* Sr4SiI4 (C2/m, no. 12), no spin: r2SCAN+rVV10 average volume per atom 40.1 A^3/atom
* ZnSb2F8 (C2/m, no. 12): HSE06+D3 average volume per atom 14.4 A^3/atom